Calculated properties

Within r2SCAN ΔSCF, a Ga atom (with a share of the trapped electrons; neighbours O at 1.82, 1.90 and 1.93 Å; nearest metal In at 2.72 Å; 1.63 Å from the defect) at an O vacancy (charge 0; the missing O was bonded to 2 In and 1 Ga; nearest metals Ga at 1.6 Å, In at 1.7 Å, In at 2.5 Å, In at 3.5 Å and In at 3.5 Å) in InGaZnO4 (amorphous, quench rate = 270 K/ps) (remark: not checked against measurements; a learned potential made the glass) is found to have a core-level Ga 2p binding-energy shift (relative to its element's mean in the defect-free film) of -0.43 eV.